According to DFT (r2SCAN), Al11RuSr (C2/m, monoclinic) has a Ru NQCC (absolute value) of 10.0 MHz and a highest Ru NQR frequency of 2.78 MHz.

According to DFT (r2SCAN), Ti6FePd (C2/m) has a lightness (L*) of 80, an a* of 1, a color parameter b* of 0.00 and a chroma (C*_ab) of 1.